- Zn2SnO4 (P4122) with 6.25% of the Zn sites occupied by Zr (1.5×10²¹ cm⁻³), periodic array of neutral dopants, site beside 6 O, at the undoped r2SCAN lattice, a competing form, moved to the site beside 4 O, site symmetry 2: r2SCAN meta-GGA (remark: not checked against measurements) ΔE with respect to the energetically preferred structure of site symmetry 2 0.29 eV, ⟨d_NN⟩ around Zr 1.976 Å, shortest bond length around Zr 1.962 Å, maximum nearest-neighbor (NN) distance d_max of Zr 1.989 Å, deviation of the zirconium position from the ideal site 0.01 Å